Compound  Space group  System  Theory  Enthalpy of formation [eV atom⁻¹]
Fe17Tb2C  C2/m  -  DFT (r2SCAN)  -0.02
ReTi2B2  P4/mbm  -  DFT (r2SCAN)  -0.90
MgSi2As2Br2  R-3m  -  r2SCAN+rVV10  -0.78
Sn8LiCs4TeI2Cl17  P1  -  HSEsol  -1.27
MoTiB4  Immm  -  DFT (r2SCAN)  -0.74
Pd4Ir4Ge  I4/mmm  -  DFT (r2SCAN)  0.10
BaAg8  P4/mbm  -  DFT (r2SCAN)  -0.05
La5Ge3N  P63/mcm  -  DFT (r2SCAN)  -1.07
In3GaTeSe3  R3m  -  DFT (r2SCAN)  -0.62
wolframite-type TaScO4  -  no spin  r2SCAN+U  -3.58
Al2Ti3O  P4_132  -  DFT (r2SCAN)  -1.28
Sc2TiO5  Cmcm  -  DFT (r2SCAN)  -3.67
AlK6O3  P-1  -  DFT (r2SCAN)  -1.47
Tm5H4F11  P-3m1  -  DFT (r2SCAN)  -3.39
Pt3CaS4  Pm-3n  -  r2SCAN+rVV10  -0.95
NaSrCdAlS4  Pc  -  DFT (r2SCAN)  -1.47
Al5GaBa3Si2O16  P1  -  DFT (r2SCAN)  -3.15
NiIrO4  Cmmm  -  DFT (r2SCAN)  -0.97
W3Ta  P4/mmm  -  DFT (PBEsol)  -0.09
PaTh3C4  Cmmm  -  DFT (r2SCAN)  -0.45
SnIrMg2  P6_3/mmc  -  DFT (r2SCAN)  -0.45
TiGe3Se6  R3  -  r2SCAN+rVV10  -0.53
Sc2RbF7  Cmmm  -  DFT (r2SCAN)  -4.06
Nb3YO6  P6_322  -  DFT (r2SCAN)  -2.99